Simulation summary

[PET-OMAD-S+D3(BJ) (machine-learned potential)] Al2Se2ClBr (Cm, no. 8) (remark: doubtful: it relaxed to a cell whose proportions differ from the given one's by over 8%): lowest optical phonon at the zone centre (negative if imaginary) = 40.72 cm⁻¹
[DFT-PBEsol] Cu2LaSrSb2 (P-3m1, no. 164): phonon-limited resistivity at 300 K = 60.1 μΩ cm
[DFT-PBEsol] GaAl4CuO8 (R3m, no. 160) (remark: without LO-TO splitting): highest zone-center phonon = 769 cm⁻¹
[SevenNet-l3i5 (machine-learned potential)] ZnCdCuO3 (P-3m1, no. 164) (remark: without LO-TO splitting): highest zone-center phonon = 442 cm⁻¹
[PET-MAD-S 1.6 (machine-learned potential)] Cd4N2BrI (R-3m) (remark: without LO-TO splitting): highest zone-center phonon = 373 cm⁻¹
[DFT-PBEsol] ordered Ga0.5Al0.5Sb (P21/m, no. 11): bulk modulus = 50 GPa
[DFT (r2SCAN)] PtIrScZn (F-43m, no. 216): density of states within about 0.2 eV of the Fermi level = 0.298 states/eV per atom, mean Fermi velocity = 4.417 10⁵ m/s, Drude plasma energy (mean over directions) = 3.804 eV, resistivity times mean free path, ρλ (mean over directions) = 23.30 10⁻¹⁶ Ω m²
[DFT-PBEsol] Zn3MgSe3Te (Amm2, no. 38), +3% biaxial (001) strain at constant perpendicular cell length: lowest optical phonon at the zone centre (negative if imaginary) = 51.66 cm⁻¹
[hybrid DFT (HSE06)] WPtSrO6 (P312, no. 149), at the lattice parameters of BaPtWO6: calculated band gap = 3.37 eV
[DFT (r2SCAN)] Al2GaAs3 (I-4m2, no. 119), uniaxial strain ∥ [001]: -2%: mean transverse strain = 0.648 %
[DFT-PBEsol] Y2GeC (R-3m, no. 166): elastic Debye temperature = 378.5 K
[PET-OMAD-S (machine-learned potential)] Zr5C (R-3m, no. 166) (remark: without LO-TO splitting): highest zone-center phonon = 597 cm⁻¹